Simulation summary

| compound | symmetry | case | functional | remark | surface energy [J/m2] | observed |
|---|---|---|---|---|---|---|
| CdHg2S3 | Imm2 | (100) surface, 8.3 Å film | PBEsol | - | 0.29 | - |
| rock salt SrPo(001) surface | - | film 16.9 angstroms in thickness | HSE06 | - | 0.27 | - |
| CmPd$_3$(111) surface | Pm-3m | film 4.7 angstroms in thickness | LDA | not the ground state; doubtful: it includes the strain energy of another functional's geometry | 1.60 | - |
| HfNb2Si2 | P4/mbm | (100) surface, 3.4 Å film | vdW-DF-C09 | doubtful: it includes the strain energy of another functional's geometry | 3.12 | - |
| Ca$_5$Au$_4$Ge(101) surface | P4/mmm | film 10.4 angstroms in thickness | PET-OMAD-S (machine-learned potential) | - | 0.90 | - |
| ScTi$_3$(001) surface | Pmmn | film 5.2 angstroms in thickness | HISS | doubtful: it includes the strain energy of another functional's geometry | 1.77 | - |
| La$_2$Ni$_4$P$_3$(100) surface | I-4m2 | film 7.9 angstroms in thickness | r²SCAN | - | 1.51 | - |
| RbKAg$_2$Te$_2$(11-20) surface | P-3m1 | film 9.5 angstroms in thickness | MACE-MPA-0 (machine-learned potential) | - | 0.29 | - |
| YB$_2$C(100) surface | Pbam | film 6.7 angstroms in thickness | r²SCAN | - | 2.43 | - |
| PtCu$_2$(10-10) surface | P-3m1 | film 4.6 angstroms in thickness | r²SCAN | - | 1.86 | - |
| ScPtGe(001) surface | Pnma | film 14.8 angstroms in thickness | HSE03 | doubtful: it includes the strain energy of another functional's geometry | 1.86 | - |
| Gd2S3-type Y$_2$O$_3$(001) surface | - | film 12.8 angstroms in thickness | CHGNet 0.3.0 (machine-learned potential) | - | 1.33 | Y2O3 (cubic, Ia-3): mean surface energy = 1.66 J/m² (surface enthalpy) |
| CaYAgS3 | P21/m | (100) surface, 14.6 Å film | HISS | doubtful: it includes the strain energy of another functional's geometry | 0.90 | - |
| Zn3SSeTe | Imm2 | (100) facet, 8.1 Å thin film | PBEsol | - | 0.36 | - |
| Sc$_2$InS(11-20) surface | R3m | film 8.8 angstroms in thickness | rev-vdW-DF2 | doubtful: it includes the strain energy of another functional's geometry | 1.25 | - |
| Ca$_2$AuGa(010) surface | Amm2 | film 8.2 angstroms in thickness | HSE06 | doubtful: it includes the strain energy of another functional's geometry | 0.72 | - |
| Ag$_5$F$_3$Br$_2$(100) surface | C2/m | film 15.4 angstroms in thickness | r²SCAN | - | 0.43 | - |
| MgZrPdAg | F-43m | (110) surface, 13.9 Å film | HSE06 | doubtful: it includes the strain energy of another functional's geometry | 1.21 | - |
| Mg$_2$Cd$_3$SeTe$_4$(11-20) surface | R3m | film 6.8 angstroms in thickness | r²SCAN | - | 0.34 | - |
| MnNi3 | I4/mmm | (100) surface, 3.5 Å film | MEAM (force field) | - | 1.90 | - |
| Sc$_2$Ni$_2$Zn(010) surface | Immm | film 10.2 angstroms in thickness | r²SCAN | - | 1.85 | - |
| V7Ge | I4/mmm | (100) surface, 8.4 Å film | r²SCAN | - | 2.52 | - |
| CsRbHOCl | Cm | (010) surface, 8.6 Å film | N12 | doubtful: it includes the strain energy of another functional's geometry | 0.13 | - |
| Cu$_2$I$_3$(010) surface | Cc | film 12.3 angstroms in thickness | BEEF-vdW | doubtful: it includes the strain energy of another functional's geometry | 0.15 | - |